DFT results

Within rev-vdW-DF2, the reaction H2* → 2 H* on Si-terminated TaSi2(10-12) precovered with 9.2 Cl per nm² (1.53 nm² cell) (remark: the layer has a lower arrangement that the search missed; the surface itself rearranges; counts from the reactant's rearranged layer; the top may be too high, as its layer is in a higher form than the reactant's; may include a further rebuilding of the surface; the layer is metastable; getting through the layer probably has a higher barrier) is found to have a H-H distance in the transition state (breaking bond) of 1.24 Å, a magnitude of the transition state's imaginary frequency (rigid slab) of 737 cm-1, a net Bader charge on the adsorbate in the transition state of -0.52 e and a zero-point correction to the forward barrier of 0.06 eV.